First-principles data

[DFT-HSE06] monoclinic TmAg2SbS4 (C2, #5) (remark: 4f levels left out): calculated E_g = 1.5 eV
[DFT-r2SCAN] cubic Sr3ZnN (Pm-3m, #221): density ρ = 3.96 g/cm³, energy relative to competing phases = 95 meV/atom, cohesive energy of the solid = 2.72 eV per atom, D(E_F) = 0.63 per eV per atom